compound & system & theory & remark & result \\
\hline
hydroxylated anatase TiO2(001), with 4.7 terminal OH per nm² & surface Ti atom (bonded to 5 O, and to Br of the adsorbate; 1.6 Å below the adsorbate-free surface's top heavy atom; one of 4 alike) beside intact adsorbed HfBr4, coverage 0.78 per nm² & r2SCAN on r2SCAN+rVV10 geometries & the real surface's full reconstruction is left out & ground-state Bader charge of Ti 2.26 e; range of initial-state Ti 2p3/2 core-level shifts among like atoms (max − min) 0.24 eV \\
clean (001) face of TiSi₂ in the C54 structure & surface Ti atom (bonded to 8 Si, and to Cl and Sn of the adsorbate; level with the adsorbate-free surface's top heavy atom; one of 2 alike) beside reacted SnCl4 (split into Cl2Sn (on Si and Ti) and 2 × Cl (on Ti)), 0.64 nm⁻² coverage & r2SCAN on r2SCAN+rVV10 geometries & the thin slab distorts; the surface is metastable, as it has a lower form; other products may be lower & ground-state Bader charge of Ti 1.36 e; Bader charge on Ti in the core-hole state, including the charge of the hole 0.95 e \\
clean (100) surface of TiN & surface Ti atom (bonded to 5 N, and to O of the adsorbate; level with the adsorbate-free surface's top heavy atom; one of 2 alike) beside reacted BuPO3H2 (split into C4H10O3P (on Ti) and H (on Ti)), 0.56 nm⁻² coverage & r2SCAN on r2SCAN+rVV10 geometries & other products may be lower & ground-state Bader charge of Ti 1.97 e; Bader charge on Ti in the core-hole state, including the charge of the hole 1.60 e \\